[r2SCAN meta-GGA] Sr2YRh4Sb3 (space group P-4m2): mean interband ε2 from 800 to 2500 nm = 26
[r2SCAN+rVV10 shifted to the HSE06 gap] Ag2TeSe2S (space group Cc): theoretical onset above band gap = 0.09 eV, onset of direct absorption at 10 per μm = 1.46 eV, direct absorption at 589 nm = 41 per μm, efficiency of an ideal solar cell 0.5 μm thick by direct absorption = 29.4 %
[r2SCAN meta-GGA] BaPdGaAl (space group R3m): electrons per atom (filled shells, Ga 4p) = 2.5, band centre from the Fermi level (filled shells, Ga 4p) = -2.53 eV, electrons per atom (filled shells, Al 3p) = 2.3, band centre from the Fermi level (filled shells, Al 3p) = -2.78 eV
[r2SCAN meta-GGA] Ca2NiH6 (space group Fm-3m): energy of formation = -0.52 eV per atom
[r2SCAN+rVV10] Rb4La3BiS8 (space group R-3m): mean electron mass = 0.80 electron masses
[r2SCAN meta-GGA] Mg2In5 (space group P4/mbm): field gradient Vzz (Mg) = 0.55 ×10²¹ V/m², field gradient's asymmetry (Mg) = 0.22, quadrupole coupling size (Mg) = 2.63 MHz, highest NQR line (Mg) = 0.781 MHz
[HSE06 hybrid DFT] C9H7ClN2O2 (space group P-1): theoretical band gap = 2.34 eV
[r2SCAN meta-GGA] Ti2Ir3Ga2 (space group R-3m): elastic constant (C11) = 325 GPa, elastic constant (C12) = 138 GPa, elastic constant (C13) = 142 GPa, elastic constant (C33) = 305 GPa, elastic constant (C44) = 32.8 GPa, elastic constant (C14) = 14.0 GPa
[r2SCAN+rVV10] C2H8N10O4 (space group P2_1/c): energy of formation = -0.09 eV per atom
[r2SCAN+rVV10] CaEuSb (space group I4/mmm): volume = 32.3 Å³ per atom
[r2SCAN meta-GGA] La3In3Al (space group C2/m): mean Bader charge (La) = 1.29 e, mean Bader charge (In) = -1.25 e, mean Bader charge (Al) = -0.12 e
[r2SCAN+U] CeNiUO6 (space group P-31c): energy of formation = -2.88 eV per atom
[r2SCAN meta-GGA] YbNi4As2 (space group P4_2/mnm): plasma frequency = 3.00 eV, rms Fermi velocity = 2.31 ×10⁵ m/s, resistivity times mean free path = 14.1 ×10⁻¹⁶ Ω m², lowest plasma frequency = 2.80 eV, highest plasma frequency = 3.35 eV, resistivity times mean free path along best axis = 12.1 ×10⁻¹⁶ Ω m²
[r2SCAN+rVV10] MnCr3Se8 (space group R-3m): volume = 21.0 Å³ per atom
[HSE06 hybrid DFT] RbHo2Cu3S5 (space group Cmcm) (remark: 4f levels left out): theoretical least direct gap = 2.51 eV
[r2SCAN meta-GGA] Pd8InGa2 (space group C2/m): reflectance (450 nm) = 53 %, reflectance (550 nm) = 58 %, reflectance (633 nm) = 61 %, reflectance (650 nm) = 61 %
[r2SCAN meta-GGA] Ta5Nb (space group Cmmm): states at the Fermi level = 1.27 per eV per atom
[r2SCAN shifted to the HSE06 gap] Li2NdGdF8 (space group I-4): refractive index at 589 nm (across c) = 1.47, refractive index at 589 nm (along c) = 1.49
[r2SCAN shifted to the HSE06 gap] Na3Y3PaS8 (space group R-3m): theoretical onset above band gap = 0.12 eV, onset of direct absorption at 10 per μm = 4.61 eV, direct absorption at 589 nm = 2.4 per μm, efficiency of an ideal solar cell 0.5 μm thick by direct absorption = 19.4 %
[r2SCAN meta-GGA] La2CoCu (space group Amm2): mean Bader charge (La) = 1.09 e, mean Bader charge (Co) = -1.12 e, mean Bader charge (Cu) = -1.05 e
[r2SCAN+rVV10 shifted to the HSE06 gap] Cs2CdBr2Cl2 (space group I4/mmm): refractive index at 589 nm (across c) = 1.77, refractive index at 589 nm (along c) = 1.81
[r2SCAN shifted to the HSE06 gap] EuCm(PO4)2 (space group I-4m2): refractive index at long wavelengths = 1.80, electronic permittivity = 3.24, refractive index at 589 nm = 1.86, birefringence at long wavelengths = 0.106, birefringence at 589 nm = 0.128, Abbe number = 9.5
[r2SCAN meta-GGA] Sr2Pd4SnSi3 (space group P-4m2): mean Bader charge (Sr) = 1.40 e, mean Bader charge (Pd) = -0.88 e, mean Bader charge (Sn) = 0.31 e, mean Bader charge (Si) = 0.13 e
[r2SCAN meta-GGA] La3NiRh2In2Sn (space group Amm2): resistivity times mean free path along worst axis = 35.7 ×10⁻¹⁶ Ω m²
[r2SCAN meta-GGA] UMnB4 (space group Pbam): sizes of spin moments (with spin-orbit coupling, U) = 1.25 μB, sizes of spin moments (with spin-orbit coupling, Mn) = 1.63 μB
[r2SCAN meta-GGA] Fe3Pt12Cu (space group P4/mmm): states at the Fermi level per eV per atom of its element (Fe 3d) = 0.46, states at the Fermi level per eV per atom of its element (Pt 5d) = 0.70, states at the Fermi level per eV per atom of its element (Cu 3d) = 0.29
[r2SCAN with spin–orbit coupling] LaFe2Ni3 (space group P6/mmm): magnetic anisotropy constant = -3.62 MJ/m³, magnetic anisotropy energy = -0.40 meV per magnetic atom, spin magnetisation = 0.93 T
[r2SCAN meta-GGA] Cu2SiSeS2 (space group Imm2): mean electron mass = 0.37 electron masses
[r2SCAN+rVV10] InSbBr6 (space group C2): elastic constant (C11) = 30.3 GPa, elastic constant (C12) = 11.5 GPa, elastic constant (C13) = 5.6 GPa, elastic constant (C22) = 31.0 GPa, elastic constant (C23) = 5.8 GPa, elastic constant (C33) = 22.0 GPa
[r2SCAN meta-GGA] IrCuSn4 (space group I4/mcm): states at the Fermi level = 0.20 per eV per atom
[r2SCAN+rVV10 shifted to the HSE06 gap] RbNa2LaCl6 (space group R3): onset of direct absorption at 1 per μm = 6.74 eV, theoretical onset above band gap = 0.06 eV, onset of direct absorption at 10 per μm = 6.82 eV, direct absorption at 589 nm = 0.00 per μm, efficiency of an ideal solar cell 0.5 μm thick by direct absorption = 0.0 %
[HSE06 hybrid DFT] Cs3Rb3Zn2O5 (space group Cm): theoretical least direct gap = 3.06 eV, theoretical band gap with spin-orbit coupling = 2.96 eV